Compound	Symmetry	Functional	Remark	Average volume per atom [A^3/atom]
mercury indium selenide HgIn2Se2	R-3m	DFT (PBEsol)	doubtful: it relaxed to a cell whose proportions differ from the given one's by over 8%	30.3